Computed values

With r²SCAN+rVV10, we obtain for the etch step *Ta + *OH + HF(g) + NH3(g) → *Ta-F + H2O(g) + NH3(g) (HF turning OH into H2O, with NH3 as the proton's relay) on a-Ta2O5 surface with OH coverage of 4.7 nm⁻² (at a site with one Ta that starts bonded to O at 1.88, O at 1.89, O at 1.90, O at 1.91 and O at 2.05 Å, 1.27 nm² cell) (remark: not checked against measurements; a better way to the gas may need less; a higher saddle may lie on the way; one patch of a glass that a learned potential made; the saddle covers only a later part of the step; the surface is metastable, as it has a lower form) an overall barrier height (greatest energy of any state above any preceding one, desorption steps included) of 1.64 eV.